First-principles data

copper zinc silicon selenide (I-42m) by PET-OMat-S (machine-learned potential) → formation energy -0.4 eV per atom